ωB97X-D3(BJ) run on gaseous Al(iBu)2⁻, singlet, anion of: diisobutylaluminium finished: Hirshfeld charge q(Al) = -0.13 e, Hirshfeld charge on each isobutyl ligand = -0.44 e
ωB97X-D3(BJ) run on gaseous AlH(nBu)⁺, singlet, cation of: butylhydridoaluminium finished: Hirshfeld charge q(Al) = 0.76 e, net Hirshfeld charge on the single-atom hydrogen ligand of the central aluminum = -0.09 e, Hirshfeld charge on the butyl ligand = 0.34 e
ωB97X-D3(BJ) run on gaseous AlH2(CF3), name: dihydrido(trifluoromethyl)aluminium finished: Hirshfeld charge q(Al) = 0.56 e, Hirshfeld atomic charge of each H = -0.14 e, net charge on the trifluoromethyl ligand from Hirshfeld population analysis = -0.27 e
ωB97X-D3(BJ) run on gaseous AlH(iBu)⁻, singlet, anion of: hydrido(isobutyl)aluminium finished: Hirshfeld charge q(Al) = -0.27 e, net Hirshfeld charge on the single-atom hydrogen ligand of the central aluminum = -0.27 e, Hirshfeld charge on the isobutyl ligand = -0.46 e
ωB97X-D3(BJ) run on gaseous Al(allyl)3⁻, doublet, rearranged, anion of: tris(allyl)aluminium finished: Hirshfeld charge q(Al) = 0.43 e, Hirshfeld spin population ρ_spin(Al) = 0.09
ωB97X-D3(BJ) run on gaseous AlCl2(OiPr)⁻, doublet, anion of: dichloro(isopropoxo)aluminium finished: Hirshfeld charge q(Al) = 0.16 e, Hirshfeld atomic charge of each Cl = -0.37 e, sum of Hirshfeld atomic charges over the isopropoxido ligand = -0.42 e, Hirshfeld spin population ρ_spin(Al) = 0.79, spin population (Hirshfeld) of each chlorine atom = 0.08, integrated Hirshfeld spin density on the isopropoxy group = 0.06
ωB97X-D3(BJ) run on gaseous Al(NCO)2, name: bis(isocyanato)aluminium finished: Hirshfeld charge q(Al) = 0.58 e, Hirshfeld charge on each isocyanato ligand = -0.29 e, Hirshfeld spin population ρ_spin(Al) = 0.83, Hirshfeld spin population on each isocyanato ligand = 0.09
ωB97X-D3(BJ) run on gaseous AlH2(OSiH3)⁻, doublet, anion of: dihydrido(siloxo)aluminium finished: Hirshfeld charge q(Al) = -0.03 e, Hirshfeld atomic charge of each terminal H bound to the Al centre = -0.24 e, Hirshfeld charge on the siloxo ligand = -0.49 e, Hirshfeld spin population ρ_spin(Al) = 0.80, Hirshfeld spin population on each terminal H atom bonded to the central Al = 0.05, Hirshfeld spin population on the siloxo ligand = 0.09
ωB97X-D3(BJ) run on gaseous AlBr3(NCMe)⁻, doublet, anion of: (acetonitrile)tribromoaluminium finished: Hirshfeld charge q(Al) = 0.35 e, Hirshfeld atomic charge of each Br = -0.32 e, Hirshfeld charge on the acetonitrile ligand = -0.40 e, Hirshfeld spin population ρ_spin(Al) = 0.05, spin population (Hirshfeld) of each bromine atom = 0.00, Hirshfeld spin population on the acetonitrile ligand = 0.94
ωB97X-D3(BJ) run on gaseous Al(SiMe3)Cl2⁺, doublet, cation of: dichloro(trimethylsilyl)aluminium finished: Hirshfeld charge q(Al) = 0.53 e, Hirshfeld charge on the trimethylsilyl ligand = 0.68 e, Hirshfeld atomic charge of each Cl = -0.10 e, Hirshfeld spin population ρ_spin(Al) = 0.25, Hirshfeld spin population on the trimethylsilyl ligand = 0.64, spin population (Hirshfeld) of each chlorine atom = 0.05
ωB97X-D3(BJ) run on gaseous AlH2(OMe)⁻, doublet, anion of: dihydrido(methoxo)aluminium finished: Hirshfeld charge q(Al) = -0.08 e, Hirshfeld atomic charge of each terminal H bound to the Al centre = -0.24 e, Hirshfeld charge on the methoxy ligand = -0.44 e, Hirshfeld spin population ρ_spin(Al) = 0.81, Hirshfeld spin population on each terminal H atom bonded to the central Al = 0.05, Hirshfeld spin population on the methoxy ligand = 0.08
ωB97X-D3(BJ) run on gaseous AlBrI⁻, singlet, anion of: bromoiodoaluminium finished: Hirshfeld charge q(Al) = -0.12 e, Hirshfeld charge q(Br) = -0.42 e, Hirshfeld charge q(I) = -0.46 e